DFT results

| compound | space group | case | method | remark | result |
|---|---|---|---|---|---|
| MoSCl₃ | P-1 | O_Cl (site 2 of 3), 1 in 24 | HSE06+D3(BJ) | - | calculated width of the largest electronic gap close to E_F 2.063 eV; calculated gap between the highest occupied and lowest unoccupied levels 2.063 eV; total magnetic moment per cell 7 Bohr magnetons; maximum atom-resolved spin moment 0.801 Bohr magnetons |
| Sn2S2TeSe | Pmc21 | - | TASK | - | median photon energy hν for optical transitions 5.255 eV |
| ordered Hf₀.₅Zr₀.₅Ga | C2 | neutral Oᵢ, 32-atom cell, from the pure elements | r²SCAN+rVV10 | - | defect formation enthalpy ΔH_f -4.16 eV |
| SrCa₂MgAu₄ | R-3m | (10-10)-oriented surface, 5.7 Å film | HSE06 | doubtful: it includes the strain energy of another functional's geometry | specific surface energy 0.64 J m-2 |
| BaSi₂TeO₈ | C2/m | Bi_Si, 1 in 6 | r²SCAN+D3(BJ) | - | total magnetic moment per cell 1 Bohr magnetons; maximum atom-resolved spin moment 0.562 Bohr magnetons |
| BeCu | Pm-3m | (110)-oriented surface, 3.8 Å film | r²SCAN+D4 | doubtful: it includes the strain energy of another functional's geometry | specific surface energy 2.09 J m-2 |
| GeBiGaTe₄ | C2/m | 2D slab, 1 layer | HSE06 | doubtful: it includes the strain energy of another functional's geometry | heat of formation -0.15 eV/atom |
| ordered LaSe₁.₇₅S₀.₂₅ | P1 | - | r2SCAN | - | excess enthalpy over a mechanical mixture of P21/c LaSe₂ and P21/c LaS₂ 0.382 meV per atom |
| Fe₄ZnGa | C2/m | (100)-oriented surface, 3.5 Å film | HISS | doubtful | work function 3.29 eV |
| RuNi₂Cu | R3m | (11-20)-oriented surface, 7.7 Å film | r²SCAN+rVV10 | - | specific surface energy 2.59 J m-2 |
| SrRu2GeAs | I4mm | - | r²SCAN+rVV10 | - | DOS within ~0.2 eV of E_F 0.479 states/eV per atom |
| LaGa₆ | P4/nbm | (101)-oriented surface, 4.7 Å film | PET-MAD-S 1.6 (machine-learned potential) | doubtful | specific surface energy 0.77 J m-2 |